{"compound": "Mg2La", "space_group": "Cmcm", "method": "r²SCAN", "formation enthalpy [eV atom⁻¹]": -0.04}
{"compound": "ordered Sn0.5Ge0.5C7", "space_group": "P-4m2", "method": "SevenNet-l3i5 (machine-learned potential)", "remark": "without LO-TO splitting", "highest optical phonon frequency at Γ [cm⁻¹]": 1067}
{"compound": "Ba6SiGeO10", "space_group": "I-42m", "system": "+1% biaxial strain parallel to (110)", "method": "PBEsol", "remark": "doubtful", "hole effective mass mh* harmonically averaged over directions [m_0]": 1.161}
{"compound": "LaB6", "space_group": "Pm-3m", "system": "at 4 GPa", "method": "r²SCAN", "lowest zone-centre optic mode frequency (negative when imaginary) [cm⁻¹]": 200.3}